Calculated properties

formula  case  functional  remark  internuclear distance r between the attacked silicon and the leaving oxygen [Å]  distance between the attacked Si and the Cl of the molecule [Å]  d(Cl_molecule–H_transferred) [Å]  leaving O–transferred H separation [Å]
compacted SiO₂ glass  reaction Si-O + HCl → Si-Cl + H-O of one molecule with one Si-O bond, in the transition-state structure for one 1.64 Å bond of the attacked SiO4 unit, selected for a low-energy TS, the leaving O bridging 2 Si at an angle of 133°  r2SCAN+rVV10  the glass is a bond-switching model; a higher saddle may lie on the way  1.80  2.54  1.74  1.07